According to PET-OMat-S (machine-learned potential), hexagonal TaMnSi in P-62m has an E_form of -0.58 eV atom⁻¹.
According to rev-vdW-DF2, trigonal Pt3TeSe5 in P31m (+3% strain along the [11-20] axis, no transverse cell relaxation) has an average DOS within approximately ±0.2 eV of the Fermi level of 0.295 states/eV per atom, an E(ε) − E(0) of 9.308 meV/atom and a tension-positive uniaxial stress of 4.651 GPa.
According to DFT-PBE, a two-dimensional crystal of SnGe2TeS2Se3 has an average DOS within approximately ±0.2 eV of the Fermi level of 0.272 states/eV per atom.
At the DFT-r2SCAN level, BaPbRu2O6 in Imm2 (remark: doubtful: it includes the strain energy of another functional's geometry) shows an E_form of -1.62 eV atom⁻¹.
According to RPBE, rhombohedral Cd2NF in R-3m (uniaxial [0001] strain of +0.5%) has an average DOS within approximately ±0.2 eV of the Fermi level of 0.128 states/eV per atom, an E(ε) − E(0) of 0.065 meV/atom and a tension-positive uniaxial stress of 0.363 GPa.
At the MACE-MPA-0 (machine-learned potential) level, C5Si9 in R3m shows a stiffness matrix element C44 of 64.18 GPa, a ν_VRH of 0.296, a hardness (Vickers, empirical estimate) of 10.34 GPa, a longitudinal sound velocity v_l (polycrystalline) of 8.876 km s⁻¹, a v_t (polycrystal) of 4.776 km s⁻¹ and an elastic Debye temperature θ_D of 686.5 K.
At the rSCAN level, tetragonal CuO in P4_2/mmc shows an average DOS within approximately ±0.2 eV of the Fermi level of 0.528 states/eV per atom and an average Fermi velocity of 3.111 10⁵ m/s.
According to PET-OMat-S (machine-learned potential), tetragonal CePd2Si2 in I4/mmm (biaxially strained by -2.4% in the (001) plane, cell otherwise fixed) has an E(ε) − E(0) of 16.74 meV/atom and an average in-plane stress (tensile positive) of -6.787 GPa.
According to DFT-PBE, trigonal Cs2AgGaCl6 in P-3m1 (uniaxial [0001] strain of +1.6%) has a mean lateral strain ε_lat of -0.047 %.
According to DFT-PBEsol, hexagonal HfMo2N3 in P-6m2 ((10-10) biaxial strain, ε = +3%) has an average DOS within approximately ±0.4 eV of the Fermi level of 0.437 states/eV per atom.
At the HSE06@PBE level, Ga3PO7 in R3m (+2% biaxial strain in the (0001) plane) shows a computed band gap of 4.59 eV.
At the PBE+D3(BJ) level, monoclinic HfTiS4 in P2/m (sheared by +2.25% between the [010] and [001] axes) shows an E(ε) − E(0) of 1.891 meV/atom and a τ of 1.361 GPa.